Computed values

Compound	Space group	Case	Theory	Remark	Result
monoclinic ordered Cd0.5Hg0.5Se	Cm	(010) surface plane, 10.8 Å slab	rev-vdW-DF2	-	ionization potential (IP) 5.45 eV
orthorhombic TiNi3Si4	Pmc21	neutral Ni vacancy defect (8-fold site), 32-site supercell, all Δμ = 0 relative to the elemental phases	r2SCAN	-	ΔEf 1.82 eV
monoclinic Y4CuIn	P21/m	-	HISS	-	mean density of states in a window of roughly ±0.4 eV centred on EF 0.556 states/eV per atom
rhombohedral Pt3Ag	R-3m	(11-20) surface plane, 6.9 Å slab	r2SCAN	-	E_vac − EF 4.62 eV
Zr4FeNi	I422	Co substituting for Ni, 1 in 4	PBEsol	-	substitutional energy 0.11 eV
cubic Be6Mn8Si6O24SeS	P23	-	PBEsol	not the ground state; doubtful	hole effective mass (harmonic mean over directions) 6.197 m0
orthorhombic TeSeO4	Pmc21	-	G0W0+BSE	-	EB of the lowest-lying direct exciton 0.613 eV; energy of the first bright exciton 4.552 eV; absorption edge at α = 10 μm⁻¹ 4.387 eV; R(589 nm) 14.41 %; refractive index at 589 nm 2.224
tetragonal VSnO4	I41md	(110) surface plane, 6.9 Å slab	r2SCAN	-	calculated Eg 0.00 eV